Relaxed structures from a DFT study of the reaction SiCl4(g) → SiCl3* + Cl* (dissociative adsorption; SiCl3 goes to the Si rest atom and Cl to the Si adatom) at an adatom and the nearest rest atom (bare Si and bare Si) on clean Si(111)-2×2 with adatoms

They can include metastable forms, forms that only their symmetry keeps from distorting, and reference structures, such as a clean host or a free molecule. Many lattices were held, and may come from another functional. Learned potentials proposed many of the starting structures, and made any amorphous part.

A slab (4 Cl, 12 H and 100 Si atoms), relaxed in r2SCAN+rVV10 with the first 36 atoms held:
116
Lattice="13.3149 0 0 6.6575 11.5311 0 0 0 30" pbc="T T F"
H 0 0 6
H 6.657 0 6
H 3.329 1.922 6
H 9.986 1.922 6
H 6.658 3.844 6
H 13.315 3.844 6
H 3.329 5.766 6
H 9.986 5.766 6
H 6.657 7.687 6
H 13.315 7.687 6
H 9.986 9.609 6
H 16.644 9.609 6
Si 0 0 7.49
Si 6.657 0 7.49
Si 3.329 1.922 7.49
Si 9.986 1.922 7.49
Si 6.658 3.844 7.49
Si 13.315 3.844 7.49
Si 3.329 5.766 7.49
Si 9.986 5.766 7.49
Si 6.657 7.687 7.49
Si 13.315 7.687 7.49
Si 9.986 9.609 7.49
Si 16.644 9.609 7.49
Si 2.219 0 8.275
Si 8.877 0 8.275
Si 5.548 1.922 8.275
Si 12.205 1.922 8.275
Si 2.219 3.844 8.275
Si 8.877 3.844 8.275
Si 5.548 5.766 8.275
Si 12.205 5.766 8.275
Si 8.877 7.687 8.275
Si 15.534 7.687 8.275
Si 5.548 9.609 8.275
Si 12.205 9.609 8.275
Si 2.215 0.005 10.636
Si 5.548 1.921 10.588
Si 12.211 1.921 10.635
Si 2.216 3.836 10.635
Si 8.874 3.85 10.636
Si 5.556 5.765 10.635
Si 12.207 5.765 10.589
Si 8.874 7.681 10.635
Si 15.531 7.692 10.634
Si 5.548 9.608 10.589
Si 12.213 9.608 10.636
Si 15.531 11.524 10.636
Si 4.45 0.019 11.392
Si 7.744 1.922 11.393
Si 4.451 3.822 11.392
Si 11.108 3.863 11.393
Si 14.402 5.764 11.393
Si 4.45 7.706 11.393
Si 11.109 7.666 11.394
Si 7.744 9.607 11.393
Si 17.765 11.509 11.393
Si 14.422 1.921 11.453
Si 7.768 5.766 11.454
Si 14.426 9.606 11.453
Si 4.476 0.062 13.745
Si 7.693 1.92 13.745
Si 4.476 3.776 13.743
Si 11.134 3.907 13.746
Si 14.351 5.764 13.745
Si 11.135 7.619 13.746
Si 4.476 7.749 13.746
Si 7.692 9.607 13.747
Si 17.791 11.462 13.746
Si 14.421 1.92 13.825
Si 7.769 5.766 13.826
Si 14.427 9.604 13.826
Si 9.988 1.919 14.176
Si 3.33 5.762 14.174
Si 9.987 9.606 14.176
Si 3.316 1.919 14.641
Si 13.319 3.835 14.65
Si 6.664 3.852 14.643
Si 13.322 11.518 14.643
Si 0.004 0.005 14.651
Si 9.978 5.763 14.652
Si 6.662 7.678 14.651
Si 13.32 7.692 14.65
Si 16.636 9.605 14.651
Si 9.983 1.924 16.449
Si 16.642 5.766 16.447
Si 9.984 9.61 16.449
Si 6.59 0.113 17.039
Si 3.46 1.921 17.035
Si 6.587 3.726 17.038
Si 13.241 3.967 17.053
Si 10.128 5.766 17.054
Si 13.242 7.56 17.053
Si 6.585 7.811 17.054
Si 16.787 9.607 17.053
Si 19.897 11.407 17.053
Si 8.931 0.091 17.569
Si 12.093 1.922 17.57
Si 8.927 3.75 17.571
Si 2.271 3.936 17.568
Si 5.439 5.764 17.57
Si 15.588 7.59 17.57
Si 8.93 7.783 17.571
Si 12.097 9.606 17.569
Si 8.928 11.438 17.568
Si 5.544 1.919 18.104
Si 12.204 5.764 18.163
Si 5.547 9.608 18.163
Si 9.979 1.92 18.853
Si 3.331 5.757 18.851
Si 9.989 9.614 18.853
Cl 6.703 3.79 21.214
Cl 6.735 0.471 21.4
Cl 3.845 2.118 21.53
Si 5.808 2.161 22.017
Cl 5.966 2.277 24.032

A slab (4 Cl, 12 H and 100 Si atoms), relaxed in r2SCAN+rVV10 with the first 36 atoms held:
116
Lattice="13.3149 0 0 6.6575 11.5311 0 0 0 30" pbc="T T F"
H 0 0 6
H 6.657 0 6
H 3.329 1.922 6
H 9.986 1.922 6
H 6.658 3.844 6
H 13.315 3.844 6
H 3.329 5.766 6
H 9.986 5.766 6
H 6.657 7.687 6
H 13.315 7.687 6
H 9.986 9.609 6
H 16.644 9.609 6
Si 0 0 7.49
Si 6.657 0 7.49
Si 3.329 1.922 7.49
Si 9.986 1.922 7.49
Si 6.658 3.844 7.49
Si 13.315 3.844 7.49
Si 3.329 5.766 7.49
Si 9.986 5.766 7.49
Si 6.657 7.687 7.49
Si 13.315 7.687 7.49
Si 9.986 9.609 7.49
Si 16.644 9.609 7.49
Si 2.219 0 8.275
Si 8.877 0 8.275
Si 5.548 1.922 8.275
Si 12.205 1.922 8.275
Si 2.219 3.844 8.275
Si 8.877 3.844 8.275
Si 5.548 5.766 8.275
Si 12.205 5.766 8.275
Si 8.877 7.687 8.275
Si 15.534 7.687 8.275
Si 5.548 9.609 8.275
Si 12.205 9.609 8.275
Si 2.214 0.005 10.636
Si 5.548 1.922 10.586
Si 12.213 1.922 10.637
Si 15.529 3.838 10.635
Si 8.875 3.851 10.636
Si 5.555 5.767 10.635
Si 12.206 5.766 10.587
Si 8.873 7.681 10.637
Si 15.53 7.695 10.636
Si 5.547 9.608 10.587
Si 12.212 9.609 10.635
Si 15.531 11.525 10.635
Si 4.449 0.021 11.389
Si 7.744 1.923 11.388
Si 4.45 3.824 11.388
Si 11.11 3.865 11.393
Si 14.4 5.766 11.393
Si 4.45 7.709 11.393
Si 11.108 7.666 11.393
Si 7.742 9.608 11.394
Si 17.766 11.509 11.393
Si 1.11 1.922 11.458
Si 7.767 5.765 11.458
Si 14.424 9.61 11.458
Si 4.472 0.063 13.738
Si 7.696 1.923 13.738
Si 4.473 3.783 13.737
Si 11.135 3.911 13.746
Si 14.348 5.768 13.745
Si 11.133 7.621 13.745
Si 17.789 7.755 13.745
Si 7.689 9.609 13.746
Si 17.792 11.465 13.745
Si 14.422 1.923 13.833
Si 7.767 5.768 13.833
Si 14.424 9.61 13.832
Si 9.989 1.923 14.172
Si 16.642 5.768 14.172
Si 9.984 9.607 14.172
Si 6.658 -0.001 14.639
Si 3.325 1.923 14.638
Si 6.658 3.848 14.637
Si 0.004 0.006 14.656
Si 13.32 3.84 14.655
Si 9.979 5.765 14.657
Si 6.657 7.681 14.656
Si 13.316 7.696 14.655
Si 16.635 9.612 14.655
Si 9.998 1.929 16.442
Si 16.631 5.787 16.442
Si 9.974 9.602 16.442
Si 6.619 0.067 17.037
Si 3.402 1.928 17.036
Si 6.616 3.783 17.035
Si 13.237 3.976 17.058
Si 10.134 5.773 17.059
Si 13.239 7.56 17.058
Si 6.582 7.821 17.059
Si 16.792 9.611 17.058
Si 19.892 11.407 17.058
Si 8.951 0.101 17.575
Si 12.098 1.927 17.575
Si 8.948 3.751 17.575
Si 15.58 3.962 17.576
Si 5.422 5.785 17.576
Si 15.583 7.602 17.575
Si 8.926 7.782 17.574
Si 12.08 9.596 17.577
Si 8.921 11.423 17.575
Si 5.547 1.925 17.999
Si 12.204 5.769 18.176
Si 18.861 9.613 18.176
Si 9.987 1.926 18.856
Si 16.64 5.772 18.857
Si 9.981 9.611 18.857
Cl 6.619 0.091 20.475
Cl 3.425 1.91 20.475
Si 5.55 1.928 20.549
Cl 6.604 3.775 20.466
Cl 5.555 1.937 22.67

A slab (4 Cl, 12 H and 100 Si atoms), relaxed in r2SCAN+rVV10 with the first 36 atoms held:
116
Lattice="13.3149 0 0 6.6575 11.5311 0 0 0 30" pbc="T T F"
H 0 0 6
H 6.657 0 6
H 3.329 1.922 6
H 9.986 1.922 6
H 6.658 3.844 6
H 13.315 3.844 6
H 3.329 5.766 6
H 9.986 5.766 6
H 6.657 7.687 6
H 13.315 7.687 6
H 9.986 9.609 6
H 16.644 9.609 6
Si 0 0 7.49
Si 6.657 0 7.49
Si 3.329 1.922 7.49
Si 9.986 1.922 7.49
Si 6.658 3.844 7.49
Si 13.315 3.844 7.49
Si 3.329 5.766 7.49
Si 9.986 5.766 7.49
Si 6.657 7.687 7.49
Si 13.315 7.687 7.49
Si 9.986 9.609 7.49
Si 16.644 9.609 7.49
Si 2.219 0 8.275
Si 8.877 0 8.275
Si 5.548 1.922 8.275
Si 12.205 1.922 8.275
Si 2.219 3.844 8.275
Si 8.877 3.844 8.275
Si 5.548 5.766 8.275
Si 12.205 5.766 8.275
Si 8.877 7.687 8.275
Si 15.534 7.687 8.275
Si 5.548 9.609 8.275
Si 12.205 9.609 8.275
Si 2.212 0.004 10.638
Si 5.544 1.922 10.583
Si 12.207 1.921 10.635
Si 8.876 3.85 10.635
Si 15.528 3.838 10.638
Si 5.554 5.768 10.637
Si 12.208 5.768 10.584
Si 8.874 7.682 10.638
Si 15.53 7.691 10.638
Si 5.549 9.605 10.584
Si 12.212 9.607 10.637
Si 15.534 11.525 10.635
Si 4.449 0.019 11.39
Si 7.735 1.922 11.38
Si 4.449 3.824 11.39
Si 11.114 3.874 11.39
Si 14.399 5.765 11.4
Si 11.108 7.665 11.397
Si 17.764 7.708 11.399
Si 7.741 9.608 11.399
Si 17.771 11.499 11.39
Si 14.419 1.921 11.454
Si 7.768 5.765 11.454
Si 14.426 9.609 11.454
Si 4.478 0.055 13.744
Si 7.713 1.922 13.72
Si 4.478 3.789 13.743
Si 11.13 3.905 13.731
Si 17.789 11.469 13.731
Si 14.403 1.92 13.828
Si 7.776 5.776 13.828
Si 14.343 5.757 13.756
Si 11.131 7.614 13.753
Si 17.785 7.76 13.755
Si 7.686 9.614 13.755
Si 14.434 9.599 13.828
Si 9.996 1.921 14.172
Si 16.639 5.77 14.177
Si 9.983 9.602 14.179
Si 3.311 1.922 14.606
Si 6.675 3.85 14.622
Si 13.333 11.525 14.623
Si 13.309 0.006 14.669
Si 13.308 3.834 14.669
Si 9.981 5.757 14.666
Si 6.658 7.68 14.656
Si 13.317 7.693 14.656
Si 16.638 9.62 14.668
Si 9.989 1.923 16.404
Si 16.628 5.782 16.453
Si 9.97 9.599 16.454
Si 6.691 0.008 17.021
Si 3.326 1.924 17
Si 6.689 3.838 17.02
Si 13.203 3.943 17.075
Si 10.121 5.741 17.071
Si 13.24 7.552 17.062
Si 6.583 7.824 17.062
Si 16.779 9.636 17.074
Si 19.859 11.433 17.076
Si 9.01 0.168 17.647
Si 12.009 1.922 17.639
Si 9.009 3.678 17.646
Si 15.55 3.973 17.586
Si 5.42 5.789 17.585
Si 15.586 7.612 17.573
Si 8.928 7.764 17.573
Si 12.078 9.587 17.585
Si 8.891 11.405 17.587
Si 5.547 1.923 17.725
Si 12.198 5.763 18.173
Si 18.856 9.612 18.175
Si 16.633 5.777 18.867
Si 9.976 9.598 18.868
Si 10.002 1.924 19.051
Si 5.528 1.927 20.068
Cl 6.48 0.281 20.828
Cl 3.613 1.91 20.803
Cl 6.456 3.587 20.827
Cl 10.009 1.927 21.118

A slab (4 Cl, 12 H and 100 Si atoms), relaxed in r2SCAN+rVV10 with the first 36 atoms held:
116
Lattice="13.3149 0 0 6.6575 11.5311 0 0 0 30" pbc="T T F"
H 0 0 6
H 6.657 0 6
H 3.329 1.922 6
H 9.986 1.922 6
H 6.658 3.844 6
H 13.315 3.844 6
H 3.329 5.766 6
H 9.986 5.766 6
H 6.657 7.687 6
H 13.315 7.687 6
H 9.986 9.609 6
H 16.644 9.609 6
Si 0 0 7.49
Si 6.657 0 7.49
Si 3.329 1.922 7.49
Si 9.986 1.922 7.49
Si 6.658 3.844 7.49
Si 13.315 3.844 7.49
Si 3.329 5.766 7.49
Si 9.986 5.766 7.49
Si 6.657 7.687 7.49
Si 13.315 7.687 7.49
Si 9.986 9.609 7.49
Si 16.644 9.609 7.49
Si 2.219 0 8.275
Si 8.877 0 8.275
Si 5.548 1.922 8.275
Si 12.205 1.922 8.275
Si 2.219 3.844 8.275
Si 8.877 3.844 8.275
Si 5.548 5.766 8.275
Si 12.205 5.766 8.275
Si 8.877 7.687 8.275
Si 15.534 7.687 8.275
Si 5.548 9.609 8.275
Si 12.205 9.609 8.275
Si 2.215 0.006 10.635
Si 5.547 1.923 10.588
Si 12.212 1.921 10.635
Si 2.215 3.837 10.635
Si 8.873 3.851 10.636
Si 5.555 5.765 10.636
Si 12.206 5.765 10.587
Si 8.873 7.681 10.636
Si 15.53 7.694 10.635
Si 5.547 9.608 10.588
Si 12.211 9.61 10.635
Si 15.529 11.526 10.635
Si 4.449 0.021 11.392
Si 7.743 1.923 11.392
Si 4.45 3.823 11.392
Si 11.107 3.864 11.392
Si 14.401 5.765 11.391
Si 4.449 7.707 11.392
Si 11.108 7.667 11.392
Si 7.742 9.608 11.392
Si 17.764 11.51 11.391
Si 1.109 1.922 11.454
Si 7.766 5.766 11.458
Si 14.424 9.609 11.454
Si 4.474 0.066 13.744
Si 7.69 1.924 13.745
Si 4.476 3.779 13.744
Si 11.132 3.909 13.744
Si 14.348 5.767 13.743
Si 11.133 7.621 13.744
Si 17.789 7.752 13.744
Si 7.69 9.609 13.744
Si 17.79 11.465 13.743
Si 1.109 1.922 13.827
Si 7.766 5.767 13.832
Si 14.423 9.611 13.826
Si 9.985 1.921 14.171
Si 16.642 5.765 14.171
Si 9.985 9.609 14.17
Si 13.318 0.008 14.647
Si 3.32 1.923 14.647
Si 13.318 3.837 14.645
Si 13.319 7.696 14.645
Si 16.634 9.609 14.646
Si 13.318 11.525 14.648
Si 6.66 3.852 14.652
Si 9.978 5.765 14.653
Si 6.659 7.681 14.652
Si 9.98 1.929 16.443
Si 16.643 5.77 16.444
Si 9.98 9.611 16.443
Si 6.584 0.123 17.049
Si 3.47 1.924 17.049
Si 13.243 3.968 17.046
Si 13.242 7.567 17.045
Si 16.784 9.613 17.047
Si 19.898 11.413 17.047
Si 6.582 3.722 17.052
Si 10.126 5.769 17.053
Si 6.583 7.813 17.053
Si 8.93 0.097 17.564
Si 12.092 1.926 17.564
Si 8.927 3.753 17.569
Si 15.588 3.94 17.564
Si 5.436 5.767 17.57
Si 15.587 7.596 17.564
Si 8.928 7.784 17.568
Si 12.092 9.609 17.563
Si 8.928 11.439 17.564
Si 5.545 1.919 18.156
Si 12.209 5.767 18.15
Si 18.859 9.616 18.153
Si 9.983 1.926 18.848
Si 16.643 5.767 18.847
Si 9.982 9.608 18.848
Cl 6.868 4.144 20.932
Cl 6.842 7.443 20.93
Cl 9.713 5.816 20.955
Si 7.803 5.802 21.625
Cl 7.782 5.804 23.645

A slab (4 Cl, 12 H and 100 Si atoms), relaxed in r2SCAN+rVV10 with the first 36 atoms held:
116
Lattice="13.3149 0 0 6.6575 11.5311 0 0 0 30" pbc="T T F"
H 0 0 6
H 6.657 0 6
H 3.329 1.922 6
H 9.986 1.922 6
H 6.658 3.844 6
H 13.315 3.844 6
H 3.329 5.766 6
H 9.986 5.766 6
H 6.657 7.687 6
H 13.315 7.687 6
H 9.986 9.609 6
H 16.644 9.609 6
Si 0 0 7.49
Si 6.657 0 7.49
Si 3.329 1.922 7.49
Si 9.986 1.922 7.49
Si 6.658 3.844 7.49
Si 13.315 3.844 7.49
Si 3.329 5.766 7.49
Si 9.986 5.766 7.49
Si 6.657 7.687 7.49
Si 13.315 7.687 7.49
Si 9.986 9.609 7.49
Si 16.644 9.609 7.49
Si 2.219 0 8.275
Si 8.877 0 8.275
Si 5.548 1.922 8.275
Si 12.205 1.922 8.275
Si 2.219 3.844 8.275
Si 8.877 3.844 8.275
Si 5.548 5.766 8.275
Si 12.205 5.766 8.275
Si 8.877 7.687 8.275
Si 15.534 7.687 8.275
Si 5.548 9.609 8.275
Si 12.205 9.609 8.275
Si 2.215 0.006 10.635
Si 5.547 1.923 10.587
Si 12.212 1.921 10.635
Si 2.216 3.837 10.636
Si 8.874 3.85 10.635
Si 5.555 5.765 10.636
Si 12.207 5.766 10.587
Si 8.873 7.681 10.635
Si 15.531 7.693 10.635
Si 5.546 9.608 10.587
Si 12.213 9.609 10.636
Si 15.53 11.524 10.636
Si 4.45 0.021 11.391
Si 7.743 1.922 11.391
Si 4.45 3.823 11.393
Si 11.109 3.865 11.391
Si 14.401 5.766 11.394
Si 4.45 7.707 11.393
Si 11.108 7.667 11.391
Si 7.742 9.609 11.391
Si 17.764 11.51 11.392
Si 1.109 1.922 11.457
Si 7.767 5.766 11.456
Si 14.425 9.608 11.457
Si 4.475 0.065 13.743
Si 7.691 1.922 13.743
Si 4.477 3.778 13.745
Si 11.135 3.911 13.743
Si 14.35 5.767 13.746
Si 11.134 7.621 13.743
Si 17.789 7.753 13.746
Si 7.689 9.609 13.742
Si 17.791 11.465 13.744
Si 1.11 1.922 13.83
Si 7.768 5.766 13.83
Si 14.424 9.609 13.83
Si 9.987 1.923 14.168
Si 3.33 5.764 14.174
Si 9.983 9.608 14.167
Si 3.32 1.922 14.65
Si 13.319 3.838 14.65
Si 6.662 3.851 14.65
Si 6.66 7.681 14.649
Si 13.319 11.524 14.649
Si 0.003 0.007 14.65
Si 9.979 5.765 14.65
Si 13.318 7.695 14.651
Si 16.635 9.61 14.651
Si 9.984 1.928 16.439
Si 16.64 5.772 16.447
Si 9.981 9.614 16.438
Si 6.585 0.124 17.047
Si 3.472 1.923 17.05
Si 6.584 3.721 17.05
Si 13.242 3.972 17.052
Si 10.129 5.767 17.051
Si 13.239 7.566 17.053
Si 6.582 7.814 17.051
Si 16.786 9.613 17.053
Si 19.899 11.408 17.051
Si 8.931 0.099 17.56
Si 12.096 1.924 17.561
Si 8.93 3.75 17.568
Si 15.587 3.94 17.567
Si 5.437 5.767 17.567
Si 15.585 7.597 17.57
Si 8.928 7.783 17.56
Si 12.091 9.612 17.559
Si 8.93 11.438 17.567
Si 5.548 1.922 18.154
Si 12.204 5.768 18.165
Si 18.861 9.611 18.165
Si 9.985 1.918 18.843
Si 3.328 5.765 18.849
Si 9.988 9.607 18.842
Cl 14.141 10.098 20.659
Cl 4.702 0.053 21.674
Cl 7.569 1.705 21.706
Si 13.353 11.432 21.966
Cl 13.7 10.785 23.847

A slab (4 Cl, 12 H and 100 Si atoms), relaxed in r2SCAN+rVV10 with the first 36 atoms held:
116
Lattice="13.3149 0 0 6.6575 11.5311 0 0 0 30" pbc="T T F"
H 0 0 6
H 6.657 0 6
H 3.329 1.922 6
H 9.986 1.922 6
H 6.658 3.844 6
H 13.315 3.844 6
H 3.329 5.766 6
H 9.986 5.766 6
H 6.657 7.687 6
H 13.315 7.687 6
H 9.986 9.609 6
H 16.644 9.609 6
Si 0 0 7.49
Si 6.657 0 7.49
Si 3.329 1.922 7.49
Si 9.986 1.922 7.49
Si 6.658 3.844 7.49
Si 13.315 3.844 7.49
Si 3.329 5.766 7.49
Si 9.986 5.766 7.49
Si 6.657 7.687 7.49
Si 13.315 7.687 7.49
Si 9.986 9.609 7.49
Si 16.644 9.609 7.49
Si 2.219 0 8.275
Si 8.877 0 8.275
Si 5.548 1.922 8.275
Si 12.205 1.922 8.275
Si 2.219 3.844 8.275
Si 8.877 3.844 8.275
Si 5.548 5.766 8.275
Si 12.205 5.766 8.275
Si 8.877 7.687 8.275
Si 15.534 7.687 8.275
Si 5.548 9.609 8.275
Si 12.205 9.609 8.275
Si 2.217 0.007 10.636
Si 5.548 1.923 10.588
Si 12.213 1.922 10.635
Si 2.217 3.838 10.636
Si 8.874 3.85 10.635
Si 5.556 5.766 10.635
Si 12.208 5.766 10.588
Si 8.875 7.682 10.635
Si 15.531 7.694 10.636
Si 5.548 9.609 10.588
Si 12.214 9.61 10.636
Si 15.531 11.525 10.636
Si 4.451 0.021 11.393
Si 7.744 1.922 11.392
Si 4.451 3.824 11.392
Si 11.11 3.865 11.391
Si 14.403 5.766 11.393
Si 4.451 7.708 11.392
Si 11.11 7.667 11.392
Si 7.744 9.609 11.392
Si 17.766 11.51 11.392
Si 1.111 1.923 11.456
Si 7.769 5.766 11.455
Si 14.426 9.609 11.458
Si 4.479 0.068 13.746
Si 7.694 1.922 13.744
Si 4.479 3.779 13.743
Si 11.136 3.911 13.743
Si 14.353 5.767 13.746
Si 11.137 7.623 13.745
Si 4.478 7.755 13.744
Si 7.693 9.61 13.744
Si 17.793 11.466 13.744
Si 1.111 1.924 13.829
Si 7.77 5.767 13.828
Si 14.426 9.611 13.833
Si 9.99 1.923 14.171
Si 3.334 5.767 14.171
Si 9.988 9.61 14.17
Si 0.006 0.008 14.649
Si 3.322 1.924 14.647
Si 6.665 3.852 14.646
Si 6.663 7.681 14.646
Si 13.321 3.839 14.65
Si 9.981 5.767 14.65
Si 13.322 7.695 14.652
Si 16.638 9.611 14.652
Si 13.321 11.527 14.655
Si 9.981 1.921 16.442
Si 16.638 5.772 16.443
Si 9.985 9.612 16.442
Si 3.473 1.927 17.046
Si 6.584 3.721 17.047
Si 6.586 7.812 17.047
Si 6.585 0.125 17.056
Si 13.241 3.971 17.053
Si 10.131 5.767 17.051
Si 13.242 7.565 17.055
Si 16.789 9.613 17.053
Si 19.9 11.41 17.05
Si 8.931 0.095 17.574
Si 12.093 1.924 17.566
Si 8.929 3.75 17.563
Si 15.588 3.941 17.564
Si 5.439 5.766 17.56
Si 15.589 7.596 17.568
Si 8.931 7.782 17.563
Si 12.093 9.61 17.566
Si 8.931 11.441 17.562
Si 5.544 1.928 18.158
Si 12.205 5.767 18.166
Si 5.553 9.609 18.157
Si 9.984 1.924 18.846
Si 3.332 5.766 18.845
Si 9.982 9.611 18.845
Cl 16.15 9.461 20.909
Cl 13.241 11.016 20.964
Si 14.944 10.668 21.992
Cl 9.236 0.893 22.337
Cl 14.51 9.791 23.759

A slab (4 Cl, 12 H and 100 Si atoms), relaxed in r2SCAN+rVV10 with the first 36 atoms held:
116
Lattice="13.3149 0 0 6.6575 11.5311 0 0 0 30" pbc="T T F"
H 0 0 6
H 6.657 0 6
H 3.329 1.922 6
H 9.986 1.922 6
H 6.658 3.844 6
H 13.315 3.844 6
H 3.329 5.766 6
H 9.986 5.766 6
H 6.657 7.687 6
H 13.315 7.687 6
H 9.986 9.609 6
H 16.644 9.609 6
Si 0 0 7.49
Si 6.657 0 7.49
Si 3.329 1.922 7.49
Si 9.986 1.922 7.49
Si 6.658 3.844 7.49
Si 13.315 3.844 7.49
Si 3.329 5.766 7.49
Si 9.986 5.766 7.49
Si 6.657 7.687 7.49
Si 13.315 7.687 7.49
Si 9.986 9.609 7.49
Si 16.644 9.609 7.49
Si 2.219 0 8.275
Si 8.877 0 8.275
Si 5.548 1.922 8.275
Si 12.205 1.922 8.275
Si 2.219 3.844 8.275
Si 8.877 3.844 8.275
Si 5.548 5.766 8.275
Si 12.205 5.766 8.275
Si 8.877 7.687 8.275
Si 15.534 7.687 8.275
Si 5.548 9.609 8.275
Si 12.205 9.609 8.275
Si 2.214 0.006 10.636
Si 5.548 1.922 10.588
Si 12.21 1.921 10.635
Si 2.215 3.838 10.636
Si 8.874 3.851 10.636
Si 5.556 5.766 10.636
Si 12.206 5.765 10.589
Si 8.874 7.683 10.635
Si 15.532 7.692 10.635
Si 5.547 9.608 10.589
Si 12.212 9.609 10.636
Si 15.531 11.525 10.636
Si 4.449 0.021 11.392
Si 7.744 1.923 11.392
Si 4.45 3.824 11.392
Si 11.108 3.864 11.395
Si 14.401 5.765 11.395
Si 4.45 7.707 11.395
Si 11.109 7.667 11.394
Si 7.743 9.609 11.395
Si 17.765 11.51 11.394
Si 14.422 1.922 11.454
Si 7.768 5.767 11.454
Si 14.426 9.607 11.454
Si 4.475 0.066 13.745
Si 7.693 1.923 13.745
Si 4.475 3.78 13.744
Si 11.133 3.91 13.748
Si 14.35 5.765 13.747
Si 11.135 7.623 13.747
Si 4.476 7.752 13.748
Si 7.691 9.61 13.748
Si 17.79 11.465 13.748
Si 14.419 1.922 13.827
Si 7.77 5.77 13.827
Si 14.427 9.606 13.826
Si 9.987 1.922 14.179
Si 3.329 5.765 14.177
Si 9.986 9.609 14.178
Si 3.315 1.923 14.639
Si 6.664 3.855 14.639
Si 13.321 11.521 14.639
Si 0.003 0.007 14.654
Si 13.318 3.837 14.653
Si 9.979 5.767 14.654
Si 6.662 7.681 14.653
Si 13.32 7.694 14.653
Si 16.635 9.608 14.653
Si 9.984 1.926 16.453
Si 16.639 5.772 16.451
Si 9.981 9.612 16.451
Si 6.591 0.114 17.034
Si 3.457 1.926 17.032
Si 6.589 3.734 17.033
Si 13.24 3.971 17.057
Si 10.129 5.771 17.057
Si 13.242 7.563 17.056
Si 6.584 7.816 17.057
Si 16.788 9.61 17.056
Si 19.896 11.41 17.057
Si 8.931 0.094 17.572
Si 12.093 1.925 17.576
Si 8.929 3.755 17.572
Si 15.585 3.94 17.571
Si 5.437 5.769 17.572
Si 15.587 7.594 17.575
Si 8.93 7.786 17.575
Si 12.096 9.609 17.571
Si 8.927 11.442 17.571
Si 5.546 1.924 18.085
Si 12.204 5.767 18.169
Si 18.861 9.611 18.17
Si 9.976 1.923 18.857
Si 3.331 5.759 18.856
Si 9.989 9.621 18.856
Cl 6.562 0.314 21.325
Cl 3.639 1.912 21.331
Cl 6.483 3.644 21.313
Si 5.564 1.958 21.956
Cl 5.572 1.964 23.98

A slab (4 Cl, 12 H and 100 Si atoms), relaxed in r2SCAN+rVV10 with the first 36 atoms held:
116
Lattice="13.3149 0 0 6.6575 11.5311 0 0 0 30" pbc="T T F"
H 0 0 6
H 6.657 0 6
H 3.329 1.922 6
H 9.986 1.922 6
H 6.658 3.844 6
H 13.315 3.844 6
H 3.329 5.766 6
H 9.986 5.766 6
H 6.657 7.687 6
H 13.315 7.687 6
H 9.986 9.609 6
H 16.644 9.609 6
Si 0 0 7.49
Si 6.657 0 7.49
Si 3.329 1.922 7.49
Si 9.986 1.922 7.49
Si 6.658 3.844 7.49
Si 13.315 3.844 7.49
Si 3.329 5.766 7.49
Si 9.986 5.766 7.49
Si 6.657 7.687 7.49
Si 13.315 7.687 7.49
Si 9.986 9.609 7.49
Si 16.644 9.609 7.49
Si 2.219 0 8.275
Si 8.877 0 8.275
Si 5.548 1.922 8.275
Si 12.205 1.922 8.275
Si 2.219 3.844 8.275
Si 8.877 3.844 8.275
Si 5.548 5.766 8.275
Si 12.205 5.766 8.275
Si 8.877 7.687 8.275
Si 15.534 7.687 8.275
Si 5.548 9.609 8.275
Si 12.205 9.609 8.275
Si 2.214 0.005 10.636
Si 5.548 1.922 10.586
Si 12.212 1.921 10.636
Si 15.529 3.838 10.635
Si 8.875 3.851 10.636
Si 5.556 5.767 10.635
Si 12.207 5.765 10.587
Si 8.874 7.681 10.637
Si 15.531 7.694 10.636
Si 5.548 9.608 10.587
Si 12.213 9.608 10.635
Si 15.531 11.524 10.635
Si 4.449 0.02 11.388
Si 7.744 1.922 11.388
Si 4.45 3.824 11.387
Si 11.11 3.864 11.394
Si 14.401 5.766 11.394
Si 4.45 7.708 11.394
Si 11.109 7.665 11.393
Si 7.742 9.608 11.394
Si 17.766 11.509 11.394
Si 1.109 1.922 11.457
Si 7.767 5.766 11.458
Si 14.425 9.609 11.457
Si 4.473 0.061 13.737
Si 7.697 1.922 13.738
Si 4.473 3.783 13.736
Si 11.136 3.91 13.746
Si 14.348 5.767 13.746
Si 11.135 7.619 13.746
Si 17.79 7.755 13.746
Si 7.69 9.608 13.747
Si 17.793 11.464 13.746
Si 14.422 1.922 13.831
Si 7.769 5.768 13.832
Si 14.425 9.608 13.831
Si 9.991 1.921 14.172
Si 16.643 5.769 14.171
Si 9.985 9.605 14.171
Si 3.324 1.922 14.635
Si 6.659 3.847 14.635
Si 13.317 11.528 14.636
Si 0.005 0.005 14.657
Si 13.321 3.839 14.656
Si 9.98 5.764 14.658
Si 6.659 7.68 14.657
Si 13.318 7.695 14.656
Si 16.636 9.611 14.657
Si 9.998 1.926 16.442
Si 16.633 5.784 16.442
Si 9.976 9.6 16.441
Si 6.621 0.063 17.033
Si 3.4 1.925 17.031
Si 6.618 3.783 17.032
Si 13.237 3.974 17.06
Si 10.134 5.771 17.06
Si 13.241 7.558 17.06
Si 6.584 7.819 17.062
Si 16.793 9.608 17.06
Si 19.893 11.405 17.06
Si 8.952 0.099 17.574
Si 12.098 1.924 17.577
Si 8.949 3.749 17.573
Si 15.581 3.96 17.573
Si 5.424 5.783 17.574
Si 15.586 7.598 17.579
Si 8.928 7.781 17.577
Si 12.082 9.593 17.574
Si 8.922 11.421 17.572
Si 5.547 1.923 17.989
Si 12.205 5.767 18.177
Si 18.862 9.61 18.177
Si 9.985 1.924 18.857
Si 3.329 5.765 18.857
Si 9.985 9.613 18.857
Cl 6.608 0.083 20.465
Cl 3.414 1.913 20.453
Si 5.542 1.922 20.532
Cl 6.611 3.762 20.461
Cl 5.531 1.926 22.652
